HSE06 predicts that Al3Ga2Sb2As3 in Cm (-0.5% biaxial strain in the (001) plane) has a calculated bandgap energy of 1.5 eV.
PET-OMat-S (machine-learned potential) gives NiIn2 in I4/mcm an incompressibility of 57 GPa.
r2SCAN+D3(BJ) gives LiAlS2 (lithium aluminum disulfide) in P-3m1 a hole effective mass (harmonic mean over directions) of 0.706 m0.
r2SCAN+rVV10 predicts that RuPd2NiGe2 in P-4m2 (+1.5% uniaxial strain along [001]) has a V/N of 14 Å³/atom.
r2SCAN+D3(BJ) predicts that TaNbCS2 in C2/m (in the unit cell of TaNbCSe2) has an average distance from each atom to its closest neighbor of 2.344 angstrom and an average distance from the S site to its 3 nearest neighbors of 2.496 angstrom.
HSE12+SOC gives Ta5W in P4/mmm a density of states within about 0.2 eV of the Fermi energy of 0.868 states/eV per atom.
AM05 predicts that delafossite YCuO2 in R-3m has an average ε_∞ of 4.920, a n_avg (long-wavelength limit, mean over directions) of 2.218 and an extraordinary minus ordinary refractive index of -0.124.
optB88-vdW predicts that RbCuCl2 in C2/m has a V/N of 40 Å³/atom.